First-principles data

Task: estimate the LDA on rescaled PBEsol geometries result for the [1-11]-oriented step edge on the (110) face of molybdenum [Im-3m] (unreconstructed, one layer high, from the vicinal (4 3 -1) surface with terraces 8.9 Å wide) (remark: such dipoles came out smaller than the few measured ones).
Answer: step dipole moment per repeat unit (positive when it reduces the work function) 0.154 D